PET-MAD, in a cluster expansion on structures that the potential relaxed and DFT didn't predicts that ScInSn (space group No. 63) (pair: In Sn) (remark: or higher) has a T for full site disorder (MLIP-based CE) of 4000 K. PET-MAD, in a cluster expansion on structures that the potential relaxed and DFT didn't gives Rh2AuSn4 (space group No. 166) (pair: Au Rh) (remark: or higher) a T for full site disorder (MLIP-based CE) of 4000 K.